Simulation summary

When tetragonal CaAl2SiN4 in I-42m, tetragonal is calculated with HSE06 hybrid DFT, the energy of formation is -1.2 eV/atom. We ran r²SCAN+rVV10 on La3InO6 in Ia-3 and found that its energy of formation is -3.2 eV/atom. When tetragonal Zr4Cu3 in I4/mmm, tetragonal is calculated with r2SCAN meta-GGA, the energy of formation is -0.1 eV/atom. We ran r²SCANh on Na4MgSi2Se6 in C2 and found that its energy of formation is -1.2 eV/atom. We ran r²SCAN+rVV10 on beta-NaFeO2-type LiInS2 and found that its energy of formation is -1.1 eV/atom. We ran r2SCAN meta-GGA on KZnAs in P63/mmc and found that its energy of formation is -0.6 eV/atom. When hexagonal CuSCN in P6_3mc, hexagonal is calculated with r2SCAN meta-GGA, the energy of formation is 0.1 eV/atom. We ran HSE06 hybrid DFT on Ga2SiTe in I-42d and found that its energy of formation is -0.2 eV/atom. When half-Heusler HfRhBi is calculated with r2SCAN meta-GGA, the energy of formation is -0.7 eV/atom. We ran HSE06 hybrid DFT on α-TeO2 in P41212 (no spin) and found that its energy of formation is -0.9 eV/atom. In the lab, TeO2 (P41212) shows a formation enthalpy of -77.75 kcal/mol, or -1.124 eV/atom (298 K). When monoclinic Lu7ScTa8O32 in C2, monoclinic is calculated with r²SCANh, the energy of formation is -3.5 eV/atom. When rhombohedral Bi6IrO12 in R-3, rhombohedral is calculated with r2SCAN meta-GGA, the energy of formation is -1.2 eV/atom.